1. WSi2 (I4/mmm), La migration by the vacancy mechanism, on Si's site, paired with a vacancy of Si, rich limits set by the pure elements or spontaneous vacancies, ignoring other compounds: RPBE on r²SCAN geometries (remark: the same calculation in r2SCAN missed its lab check; may not be converged with the cell's size; an upper bound; diffusion in real samples may be far faster) diffusion activation energy at the equilibrium vacancy concentration under W-rich conditions 0.91 eV, diffusion activation energy at the equilibrium vacancy concentration under Si-rich conditions 1.36 eV
2. aqueous conversion of [Zn(C2O4)(OH)(H2O)2]⁻ (distorted trigonal bipyramidal, singlet, ligand bound by 2 carboxyl O) to [Zn(C2O4)(OH)(H2O)]⁻ (tetrahedral, singlet, ligand bound by 2 carboxyl O), balanced by liquid water; ligand, in any protonation state: oxalate: ωB97M-V/SMD//B3LYP-D4 with no outer waters (remark: not checked against measurements) Gibbs energy change under standard-state conditions at 25 °C -1.8 kJ mol⁻¹
3. cubic Y2O3 (Ia-3), N on O's site, charge 0, spin 1/2, about C1 symmetry, nucleus: Y with 5 O at 2.24 to 2.35 Å and 1 N at 2.32 Å, 2.32 Å from the atom with the most spin: r²SCAN on HSE06 geometries (remark: the isotropic part lacks core polarization) A_iso(⁸⁹Y) 6.95 MHz, ⁸⁹Y dipolar hyperfine coupling constant T (A∥ = A_iso + 2T) -0.42 MHz
4. reaction of adsorbed cyclo[CCHCH(O)CHCH] with adsorbed O to adsorbed cyclo[CCCH(O)CHCH] and OH on Ir(211): RPBE//rev-vdW-DF2 energy barrier measured from the isolated adsorbed reactants 1.96 eV
5. polar orthorhombic (Pca21) ZrO2 with Gd on 12.5% of the cation sites and Ta on 12.5% of the cation sites, stress-free, one quasi-random Zr24Gd4Ta4O64 cell, uniform polarization reversal with the polar and spacer layers swapping roles: LDA (remark: not checked against measurements) activation barrier for ferroelectric switching 26.4 meV per formula unit, total energy change on polarization reversal with the dopant configuration frozen -7.7 meV per formula unit, ferroelectric polarization Ps along c, half of the total reversal 2P_s 55.2 μC cm⁻²
6. loss of one H atom from adsorbed CH3CH(CH3)O to the N/Ti-terminated TiN(100) surface, leaving CH3C(CH3)O* and H*: harmonic transition-state theory on rev-vdW-DF2 (remark: this method missed its lab check on barriers) log₁₀ of the forward rate constant kf (s⁻¹) at 200 °C 0.1, log₁₀ of the forward rate constant kf (s⁻¹) at 300 °C 2.3, log₁₀ of the forward rate constant kf (s⁻¹) at 400 °C 3.9, log10 of the reverse rate constant in s⁻¹ at 300 °C, per site at unit coverages 13.1
7. SiCl4* → SiCl3* + Cl* on the Si-terminated NbSi2(10-12) surface: r²SCAN+rVV10//rev-vdW-DF2 (remark: not checked against measurements) energy of reaction with all species adsorbed separately -1.10 eV
8. intermediate in the aqueous cleavage of the Si-H bond of Si(GeH3)(OH)2-H (a cluster model of SiGe) by water, 3 further explicit waters, in pure water, associative path; at this point: adduct: B3LYP-D4/C-PCM d(Si–H) for the bond to the leaving group 1.496 angstrom